Simulation summary

With r²SCAN, we obtain for O_i near the a-HfO2/a-Al2O3 interface (3.1 Å into the amorphous HfO2 from interface 1, bonded to 2 Hf + 1 O at charge +2, bonded to 3 Hf at charge -2) (remark: one site in one model; the glass itself may hold the carrier; includes a wider rearrangement of the stack; the defect moves or rebonds away from this site; not converged with the cell's size; the same calculation in HSE06 missed its lab check) a transition level above valence band of amorphous HfO2 (0/-2) of 0.67 eV.